First-principles data

Within r2SCAN+rVV10, K2Ag2PuSe4 (space group C2/m, no. 12) is found to have a K 3p orbital occupancy per atom of 6.0, a centre of gravity of the occupied K 3p states with respect to the top of the valence band of -13.84 eV, an Ag 4d orbital occupancy per atom of 9.8, a centre of gravity of the occupied Ag 4d states with respect to the top of the valence band of -3.83 eV, a Pu 6d orbital occupancy per atom of 2.4 and a Pu 5f orbital occupancy per atom of 5.1.

Within r2SCAN, La2Pt3SnSi4 (space group P-4m2, no. 115) is found to have a La 5d orbital occupancy per atom of 2.3, a centre of gravity of the occupied La 5d states with respect to the Fermi energy of -3.04 eV, a La 4f orbital occupancy per atom of 0.2, a centre of gravity of the occupied La 4f states with respect to the Fermi energy of -2.13 eV, a Pt 5d orbital occupancy per atom of 8.9 and a centre of gravity of the occupied Pt 5d states with respect to the Fermi energy of -4.32 eV.